DFT-r2SCAN gives Ag2Cd (Immm) a near-Fermi-level density of states (DOS, window half-width ≈ 0.2 eV) of 0.287 states/eV per atom.
RPBE gives a (100) surface slab of Ti2Mo3 (about 13 Å thick ({211} on the underlying cubic axes)) a near-Fermi-level density of states (DOS, window half-width ≈ 0.2 eV) of 1.147 states/eV per atom.
DFT (LDA) gives a (111) surface slab of In (about 10 Å thick, with Sr for the outermost In) (remark: doubtful) a near-Fermi-level density of states (DOS, window half-width ≈ 0.2 eV) of 0.810 states/eV per atom.
DFT-PBE gives a (110)-oriented MoNiSi surface (F-43m) (9.9 Å film) a near-Fermi-level density of states (DOS, window half-width ≈ 0.2 eV) of 1.075 states/eV per atom, an electron spin polarization in an energy window around EF of 44.66 % and a maximum local spin moment of 0.711 Bohr magnetons.
DFT-r2SCAN predicts that a (0001)-oriented InC surface (P6_3/mmc) (10.0 Å film) has a near-Fermi-level density of states (DOS, window half-width ≈ 0.2 eV) of 0.457 states/eV per atom.
WC predicts that the (110) surface of L10 NiCu (P4/mmm) (7.0 Å film) has a near-Fermi-level density of states (DOS, window half-width ≈ 0.2 eV) of 1.691 states/eV per atom.
DFT-PBEsol predicts that a (11-20)-oriented TaNbN2 surface (P-6m2) (5.9 Å film) has a near-Fermi-level density of states (DOS, window half-width ≈ 0.2 eV) of 0.625 states/eV per atom.
DFT-PBE predicts that a (0001)-oriented Au2Cu surface (P-3m1) (13.3 Å film) has a near-Fermi-level density of states (DOS, window half-width ≈ 0.2 eV) of 0.289 states/eV per atom.